{"compound": "amorphous Mo34W16Ti10B40 (at.%)", "method": "r2SCAN", "remark": "a learned potential made the glass", "density [g/cm³]": 9.77}
{"compound": "amorphous O60Ga40", "system": "N(O)", "method": "HSE06", "remark": "this method missed its lab check; a learned potential made the glass; only 3 of 6 sites gave a value", "standard deviation over sites of the vertical level above valence band (charge -1 to 0) [eV]": 0.43}
{"compound": "amorphous SiO2–Al2O3–BaO (83.6 mol% SiO2, 5.8 mol% Al2O3, 10.6 mol% BaO)", "method": "r2SCAN+rVV10", "remark": "a learned potential made the glass", "density [g/cm³]": 2.671, "Young's modulus [GPa]": 62.930, "mean coordination of the cations": 4.352, "mean bond length [Å]": 1.847, "formation energy [eV/atom]": -3.038}
{"compound": "amorphous O63.64La18.18Si18.18", "system": "C(i)", "method": "HSE06", "remark": "this method missed its lab check; a learned potential made the glass", "standard deviation over sites of the vertical level above valence band (charge +3 to +4) [eV]": 1.40, "standard deviation over sites of the vertical level above valence band (charge +3 to +2) [eV]": 0.98, "standard deviation over sites of the vertical level above valence band (charge +2 to +1) [eV]": 0.57, "standard deviation over sites of the vertical level above valence band (charge +1 to +2) [eV]": 0.70, "standard deviation over sites of the vertical level above valence band (charge +1 to 0) [eV]": 0.49, "standard deviation over sites of the vertical level above valence band (charge 0 to +1) [eV]": 1.04}
{"compound": "amorphous Y2O3–ZrO2–HfO2 (25.8 mol% Y2O3, 47.8 mol% ZrO2, 26.4 mol% HfO2)", "method": "r2SCAN+rVV10", "remark": "a learned potential made the glass", "harmonic heat capacity (500 K) [J/(g K)]": 0.459, "harmonic heat capacity (600 K) [J/(g K)]": 0.473}
{"compound": "amorphous Hf59Si23Y18 oxide", "method": "r2SCAN+rVV10", "remark": "a learned potential made the glass; this method failed its lab check; its conductivities tend to be low", "Allen-Feldman thermal conductivity at 300 K [W/(m K)]": 0.727, "thermal diffusivity at 300 K [mm²/s]": 0.310}
{"compound": "amorphous Si29Te31Se40 (at.%)", "method": "r2SCAN", "remark": "a learned potential made the glass", "static dielectric constant": 7.578}
{"compound": "amorphous SiO2–B2O3–SrO (63.6 mol% SiO2, 13.6 mol% B2O3, 22.7 mol% SrO)", "method": "r2SCAN+rVV10", "remark": "a learned potential made the glass", "harmonic heat capacity (100 K) [J/(g K)]": 0.265, "harmonic heat capacity (150 K) [J/(g K)]": 0.389, "harmonic heat capacity (200 K) [J/(g K)]": 0.491, "harmonic heat capacity (250 K) [J/(g K)]": 0.577, "harmonic heat capacity (300 K) [J/(g K)]": 0.649, "harmonic heat capacity (400 K) [J/(g K)]": 0.760}
{"compound": "amorphous O45.45Si36.36N18.18", "system": "Cu(i)", "method": "HSE06", "remark": "this method missed its lab check in oxides; a learned potential made the glass; HSE06 spreads holes too much in silica; only 3 of 6 sites gave a value; often inside a band", "standard deviation over sites of the vertical level above valence band (charge +1 to +2) [eV]": 0.39}
{"compound": "amorphous Si69N16H15 at 2.211 g/cm³", "method": "r2SCAN+rVV10", "remark": "a learned potential made the glass; this method failed its lab check; its conductivities tend to be low", "Allen-Feldman thermal conductivity (100 K) [W/(m K)]": 0.370, "Allen-Feldman thermal conductivity (150 K) [W/(m K)]": 0.494, "Allen-Feldman thermal conductivity (200 K) [W/(m K)]": 0.567, "Allen-Feldman thermal conductivity (250 K) [W/(m K)]": 0.611, "Allen-Feldman thermal conductivity (400 K) [W/(m K)]": 0.672, "Allen-Feldman thermal conductivity (500 K) [W/(m K)]": 0.689}
{"compound": "amorphous HfAl2O5", "system": "Ir on Al's site", "method": "HSE06", "remark": "this method failed its lab check; a learned potential made the glass", "standard deviation over sites of the transition level above valence band (+2/+1) [eV]": 0.29, "standard deviation over sites of the transition level above valence band (+1/0) [eV]": 0.23, "standard deviation over sites of the transition level above valence band (0/-1) [eV]": 0.56, "standard deviation over sites of the transition level above valence band (-1/-2) [eV]": 0.35, "standard deviation over sites of the transition level above valence band (0/-2) [eV]": 0.38}
{"compound": "amorphous Ge17As31Te23Se29 (at.%)", "method": "r2SCAN+rVV10", "remark": "a learned potential made the glass", "mean Born charge (As) [e]": 0.73, "mean Born charge (Ge) [e]": 2.18, "mean Born charge (Se) [e]": -1.43, "mean Born charge (Te) [e]": -0.82}